Calculated properties

Task: estimate the ωB97M-V//ωB97X-D3(BJ) result for the gas-phase dissociative ionization e⁻ + MeSO3H → CH3SO2 + OH⁺ + 2 e⁻ (parent molecule: methanesulfonic acid) (remark: not checked against measurements).
Answer: thermochemical threshold energy at 0 K 16.73 eV

Q: What does HSE06 on r2SCAN geometries give for an O atom (bonded to 3 In; 3.87 Å from the defect) at an O vacancy (charge +2; the missing O was bonded to 1 In and 3 Zn; nearest metals Zn at 2.0 Å, Zn at 2.0 Å, Zn at 2.3 Å, In at 2.7 Å and In at 3.3 Å) in amorphous oxide of In and Zn in the atomic ratio 2:1 (remark: such values missed their lab check; a learned potential made the glass)?
A: The quadrupole coupling C_Q of ¹⁷O is 3.86 MHz.

Task: estimate the RPBE//r2SCAN+rVV10 result for the etch step (*Si)SiF3 + HF(g) + H2O(g) → *SiH + H2O(g) + SiF4(g) (HF breaking the last Si-Si back bond, with H2O as the proton's relay) on H-terminated Si(111) (one H per surface Si atom) (cell area 1.15 nm²) (remark: not checked against measurements).
Answer: co-adsorption energy of both molecules before reaction (negative if bound) -0.26 eV, reaction energy (from the separated reactants to the separated products) -1.27 eV, reaction energy (from the separated reactants to the adsorbed products, before desorption) -1.09 eV and desorption energy of both gaseous products -0.18 eV

Q: What does rev-vdW-DF2//r2SCAN+rVV10 give for the removal of one surface atom as Al(g) on initially unpassivated aluminum (110) surface with nitrogen adsorbed to an areal density of 13.3 atoms/nm² (0.90 nm² supercell) (remark: not checked against measurements; a rebuilt layer, which a real surface needn't reach; an upper bound)?
A: The removal energy (at the easiest site found, with any ligands taken from the surface) is 3.40 eV.

Task: estimate the ωB97M-V//r2SCAN+rVV10 result for Zr(NEtMe)4 adsorbed on bare Ge(100), with buckled dimers (p(2×2)) (coverage 0.39 per nm², intact) (remark: the same calculation in r2SCAN+rVV10 missed its lab check).
Answer: adsorption energy (negative if bound) -3.01 eV

Q: What does rev-vdW-DF2 give for CF3C(O)2CHC(O)CF(O)O(a) → CF3C(O)2CHCO(a) + OCFO(a) on the copper (111) surface?
A: The C-C distance in the transition state (breaking bond) is 2.02 Å, the magnitude of the transition state's imaginary frequency (rigid slab) is 561 cm-1, the net Bader charge on the adsorbate in the transition state is -2.39 e and the zero-point correction to the forward barrier is -0.05 eV.

Q: What does PBE0-D3(BJ)//ωB97X-D3(BJ) give for gaseous Ni(acac)Cl (acac: acetylacetonate) (remark: the singlet is spin-contaminated, so the true gap may be twice this)?
A: The energy of the singlet relative to the triplet is 38.5 kJ/mol.

Task: estimate the r2SCAN+rVV10 result for a Mg atom (bonded to 6 C, and to 2 N of the surface) of intact adsorbed MgCp2 on amorphous Si3N4 with areal densities of 4.3 × 10¹⁴ NH2/cm² and 4.3 × 10¹⁴ NH/cm² (surface coverage 0.86 nm⁻²) (remark: one small patch, and a learned potential made the glass; the surface is metastable, as it has a lower form; partly dissociated, with a bond stretched by over 18%).
Answer: shortest bond length Mg-C 2.32 Å, longest bond length Mg-C 2.55 Å, shortest bond length Mg-N (to the surface) 2.18 Å, longest bond length Mg-N (to the surface) 2.24 Å and height above the adsorbate-free surface's top heavy atom 1.0 Å

Q: What does ωB97M(2)//PBE0-D3(BJ) give for the gas-phase reaction NbO(OMe)3 → NbO(OMe)2 + OMe (remark: not checked against measurements)?
A: The bond dissociation enthalpy at 298 K is 448.9 kJ/mol.

Q: What does RPBE//r2SCAN+rVV10 give for AlN(10-10), with one F on each top Al and one H on each top N, after replacing 6.5 N per nm² by 3 F each (0.93 nm² supercell) (remark: a rebuilt layer, which a real surface needn't reach)?
A: The shift of the vacuum level from the unmodified surface (against the potential deep in the slab) is -0.58 eV.

Task: estimate the DD-RSH-CAM result for substitutional Cu in cubic C (Fd-3m, no. 227) (remark: less sure for a partly filled d or f shell; a charge may not be stable; this method missed its lab check).
Answer: transition level above valence band (+2/+1) 0.17 eV and transition level below conduction band (+2/+1) 5.38 eV

Task: estimate the r2SCAN+rVV10//rev-vdW-DF2 result for the reaction Ir(C2H4)2Cp(g) + 3/2 Al(CH3)2Cl(g) → IrAl(s) + 1/2 AlCl3(g) + CpH(g) + 2 C2H4(g) + 3/2 C2H2(g) + 5/2 H2(g) (remark: this method missed its lab check, putting depositions too far uphill).
Answer: electronic reaction energy 3.49 eV, reaction free energy with each gas at 1 bar (200 °C) -0.12 eV, reaction free energy with each gas at 1 bar (300 °C) -0.74 eV and reaction free energy with each gas at 1 bar (400 °C) -1.36 eV

Q: What does r2SCAN+rVV10 give for CO2 on am-SiO2 with a surface Si-CH3 concentration of 4.1×10¹⁴ cm⁻² (not dissociated, surface concentration 0.69E14 cm-2) (remark: one small patch, and a learned potential made the glass; at best metastable, as a reacted form is lower in r2SCAN+rVV10)?
A: The deformation energy of the surface is 0.01 eV, the deformation energy of the adsorbate is 0.00 eV, the interaction energy of the deformed adsorbate and surface is -0.34 eV, the nonlocal dispersion term of the adsorption energy is -0.18 eV, the zero-point energy change on adsorption is 0.02 eV and the highest harmonic wavenumber of the adsorbate is 2404 cm-1.

Task: estimate the LAK ΔSCF on r2SCAN geometries result for an In atom (neighbours O at 2.04, 2.14, 2.28, 2.41 and 2.58 Å; H at 1.78 Å; nearest metal In at 3.14 Å; 1.78 Å from the defect) at an O vacancy holding one H (charge -1; as H on metal; the missing O was bonded to 2 In and 1 Zn; nearest metals Zn at 1.4 Å, Ga at 1.5 Å, In at 2.4 Å, Zn at 2.9 Å and Zn at 3.5 Å) in amorphous InGaZnO4 (cooled at 3 K/ps) (remark: not checked against measurements; a learned potential made the glass; metals trap two of the electrons, and in HSE06 such forms are almost never as stable as charge +1; without the cell's charged background, about 0.2 eV higher per unit of positive charge).
Answer: core-level In 3d binding-energy shift (relative to its element's mean in the defect-free film) 0.23 eV

Q: What does B2GP-PLYP-D3(BJ)//ωB97X-D3(BJ) give for the gas-phase ion-pair formation e⁻ + GaCl2(OPh) → GaCl(OPh)⁺ (rearranged) + Cl⁻ + e⁻ (remark: not checked against measurements)?
A: The thermochemical threshold energy at 0 K is 8.06 eV.

Q: What does ωB97M-V/C-PCM//B3LYP-D4 give for the aqueous oxidation of the Si-Ge bond of SiH(GeH3)(OH)-GeH3 (a cluster model of SiGe) by H2O2 (3 further explicit waters, etchant at 1 mol/L, multistep oxidation) (remark: this method missed its lab check; the change with temperature is unreliable; ωB97M-V's barriers for Ge and SiGe are far above those from measured etch rates)?
A: The log10 of the Eyring rate per bond in s⁻¹ (80 °C, 1 mol/L of etchant) is -1.7.